{"formula": "cubic GaTa3", "sg": "Pm-3n", "xc": "PBE", "density of states within about 0.4 eV of the Fermi level [states/eV per atom]": 1.193}
{"formula": "TiNbAlC", "sg": "P-3m1", "case": "neutral Ti vacancy, 32-atom cell", "xc": "PBEsol", "density of states within about 0.4 eV of the Fermi level [states/eV per atom]": 0.522}
{"formula": "hexagonal Co6WTa", "sg": "P-6m2", "case": "Ni_Co defect (site 2 of 2), 5.56% Ni-doped, under +0.75% (0001) epitaxial strain", "xc": "LDA", "density of states within about 0.4 eV of the Fermi level [states/eV per atom]": 0.893}
{"formula": "monoclinic Sn2CuAg5", "sg": "Pm", "xc": "LDA", "density of states within about 0.4 eV of the Fermi level [states/eV per atom]": 0.269}
{"formula": "monoclinic ordered Hf0.5Ti0.5Ge0.5Si1.5", "sg": "C2", "xc": "PBEsol", "density of states within about 0.4 eV of the Fermi level [states/eV per atom]": 0.337}
{"formula": "GaMo2C MAX phase", "case": "B_C defect, doped with 25% boron, biaxially strained by -0.75% in the ordered crystal's own (0001) plane", "xc": "WC", "density of states within about 0.4 eV of the Fermi level [states/eV per atom]": 0.571}
{"formula": "hexagonal MoNb2CN2", "sg": "P-6m2", "case": "In_Mo defect, sublattice concentration 1/4", "xc": "r2SCAN", "density of states within about 0.4 eV of the Fermi level [states/eV per atom]": 0.355}
{"formula": "rock-salt zirconium nitride", "sg": "Fm-3m", "xc": "LDA", "density of states within about 0.4 eV of the Fermi level [states/eV per atom]": 0.319}
{"formula": "orthorhombic ZrHf2Y", "sg": "Pmm2", "xc": "r2SCAN", "density of states within about 0.4 eV of the Fermi level [states/eV per atom]": 0.883}
{"formula": "trigonal Ga4N3P", "sg": "P3m1", "xc": "PBEsol", "density of states within about 0.4 eV of the Fermi level [states/eV per atom]": 0.058}
{"formula": "ScCu2", "sg": "I4/mmm", "xc": "PBE", "density of states within about 0.4 eV of the Fermi level [states/eV per atom]": 0.405}
{"formula": "CoNi3Si8", "sg": "Pm-3m", "case": "neutral Si vacancy, 24-atom cell", "xc": "MS2", "density of states within about 0.4 eV of the Fermi level [states/eV per atom]": 0.254}